Calculated properties

[Stillinger-Weber (force field)] monoclinic Cd₃ZnSe₂S₂ [Pm, no. 6]: formation energy referenced to the Pmn21 phases of Zn₂SeS and Cd₂SeS = 15.49 meV per atom
[r²SCAN+rVV10] beta-lithium orthovanadate (remark: doubtful): electron effective mass m* = 7.42 m_0